Simulation summary

crystal & space group & case & functional & specific surface energy [J/m2] \\
\hline
SrMgSn & Pnma & (001) surface, ending in Sr over Sn & r2SCAN & 0.73 \\
Ba$_{2}$CoSi$_{2}$O$_{7}$ & P$\bar{4}$2$_{1}$m & (101) slab, terminated by O (out of SiO$_{3}$), with Ba, SiO$_{2}$ (out of SiO$_{3}$) and Co beneath & r²SCAN+U & 0.89 \\
beta′-MoO$_{3}$ & - & (010) slab, terminated by 2 O, with Mo$_{2}$O$_{3}$ beneath & r2SCAN & 0.30 \\
Sn$_{2}$H$_{3}$CPO$_{3}$Cl$_{2}$ & P$\bar{1}$ & (001) slab, Cl-terminated, with Sn beneath & r²SCAN+rVV10 & 0.27 \\